First-principles data

When Pd_5 cluster on 1L-MoSe₂ (lowest-energy geometry found, no chemical reaction with the support) is calculated with GGA-PBEsol (remark: the same calculation in r2SCAN+rVV10 missed its lab check), the E_b = [n E_adatom/slab − E_cluster/slab − (n − 1) E_slab]/n is 0.29 eV, the energy required to detach a single atom from the cluster onto the bare surface as an isolated adatom is 0.48 eV, the energy per atom relative to the bulk metal is 1.56 eV, the E_b/n relative to isolated gas-phase atoms (positive = bound) is 2.88 eV and the E_3 + E_2 − E_N (adsorbed clusters, N the total number of atoms) is 0.88 eV.
When SiHCl₃ adsorbed on a silicon-terminated TaSi₂(10-12) slab precovered with 15.7 fluorine atoms per nm² (cell cross-section 1.53 nm^2) is calculated with r²SCAN+rVV10//rev-vdW-DF2 (remark: the same calculation in rev-vdW-DF2 missed its lab check on clean surfaces; the surface itself rearranges; the layer rearranges into a lower form than its reference; an adsorbed state may be short-lived; the layer has a lower arrangement that the search missed; the search may have missed a lower arrangement of the layer; may include a further rebuilding of the surface), the adsorption energy penalty vs. the clean surface (positive = weaker binding) is -0.01 eV.
We ran HSE06 ΔSCF on r²SCAN+rVV10 geometries on a C atom (bonded to 3 H and C; one of 2 alike) of intact adsorbed iPrOH on hydroxylated monoclinic HfO2(-111), with 2.3 terminal OH, 2.3 bridging OH and 2.3 H2O per nm² (coverage 0.76 per nm²) (remark: its lab check passed, but had no case like this) and found that its BE(C 1s) relative to E_vac of the surface prior to adsorption (single-line experimental calibration) is 290.25 eV.
When an O atom (neighbours In at 1.99 Å (which has 4 O), In at 2.15 Å (5 O), In at 2.21 Å (5 O); 1.94 Å from the defect) at an O vacancy (charge +2; the missing O was bonded to 3 In; nearest metals In at 1.9 Å, In at 2.0 Å, In at 2.2 Å, In at 3.7 Å and In at 3.9 Å) in amorphous indium zinc oxide with an atomic In:Zn ratio of 5:1 (broadening width 1 eV, energies corrected to reproduce the experimental peak in ZnO) is calculated with LAK with a full core hole on r²SCAN geometries (remark: not checked against measurements; a learned potential made the glass), the O K-edge absorption cross section at the 1st of 3 peaks is 0.88 Mb, the O K-edge absorption cross section at the 2nd of 3 peaks is 0.66 Mb and the absolute height of the 3rd of 3 oxygen K-edge absorption peaks is 0.54 Mb.
We ran ωB97M-V/SMD//B3LYP-D4 with no outer waters on aqueous [WCl2(OH)2(H2O)2] (octahedral, triplet) and found that its W–Cl Wiberg bond index is 0.57, its W–hydroxido Wiberg BO is 0.90 and its Wiberg bond order between W and coordinated water is 0.32.
We ran r²SCAN+rVV10 on the band of the Si-H stretch of SiH bonded to two Ge and Si (one mode per cell) at the reacting site after the step BH3(g) → BH2* + H* (at the two atoms of one dimer (bare Si and bare Si)) on clean Si₀.₅Ge₀.₅(001)-2×1 (supercell cross-section 2.5 nm²) (remark: the product may have lower forms) and found that its mean bond distance of the stretching bonds is 1.499 angstrom and its Cartesian harmonic force constant k coupling the two atoms along their bond is 15.4 eV/Å².
We ran DD-PBE0 on HSE06 geometries on a nearest-neighbor Hf_Al–Si_Al pair in α-Al₂O₃ (charge -1, spin 1/2, about C3 symmetry, nucleus: Al with 6 O at 1.84 to 1.99 Å, 3.23 Å from the atom with the most spin, mean of 3 alike) (remark: this charge is never the stable one) and found that its aluminum-27 nuclear quadrupole coupling eQV_zz/h is -3.44 MHz and its net unpaired spin inside the atomic Voronoi polyhedron is -0.001 electrons.
We ran r²SCAN+rVV10 on the band of the wag of AsH2 bonded to Ge (one mode per cell) at the reacting site after the step AsH3(g) → AsH2* + H* (at the two atoms of one dimer (bare Ge and bare Ge)) on clean Si(001)-2×1, with its top two layers of Ge (supercell cross-section 2.4 nm²) (remark: the product may have lower forms) and found that its ν̃_harm is 589 cm⁻¹ and its harmonic frequency with H replaced by D is 425 cm⁻¹.
When a vacant oxygen site near the boundary between the Al₂O₃ overlayer and arsenic-terminated In₀.₅Ga₀.₅As(001) (4.6 Å into the amorphous Al2O3 from interface 2, the lower As-terminated (001) face of In0.5Ga0.5As against Al2O3, at a site bonded to 3 Al) is calculated with HISS (remark: one site in one model; shallow levels aren't counted), the charge state stable throughout the band gap of In₀.₅Ga₀.₅As is 0.00 e.
We ran collision-limit rate theory on r²SCAN-D4//ωB97X-D3(BJ) on the gas-phase protolysis Cu(acac)2 + (CH3)3CNH2 → Cu((CH3)3CNH)(acac) + Hacac (Hacac: acetylacetone (enol), acac: acetylacetonate) (remark: the same calculation in ωB97M-V missed its lab check on rates; no saddle was found, and the real rate may be far lower) and found that its log10 of an upper limit on the rate constant (cm³ molecule⁻¹ s⁻¹) at 100 °C in the high-pressure limit is -20.1, its log10 of an upper limit on the rate constant (cm³ molecule⁻¹ s⁻¹) at 200 °C in the high-pressure limit is -17.6, its log10 of an upper limit on the rate constant (cm³ molecule⁻¹ s⁻¹) at 300 °C in the high-pressure limit is -16.0 and its log10 of an upper limit on the rate constant (cm³ molecule⁻¹ s⁻¹) at 400 °C in the high-pressure limit is -14.9.
We ran RPBE on TiAl (No. 123) (L1_0 structure, uniaxial compression along [110], other stresses relaxed) and found that its true compressive stress at 12% compression is 26.8 GPa.
We ran HSE06 on r²SCAN geometries on a Ga atom (bonded to 4 O; 3.60 Å from the defect) at an O vacancy (charge 0; the missing O was bonded to 2 In and 1 Ga; nearest metals In at 1.6 Å, Ga at 1.7 Å, In at 2.2 Å, In at 3.1 Å and Zn at 3.5 Å) in In-Ga-Zn oxide (amorphous, 3:1:1 metal atomic ratio) (remark: such values missed their lab check; a learned potential made the glass) and found that its C_Q (e²qQ/h) of ⁷¹Ga is 17.5 MHz.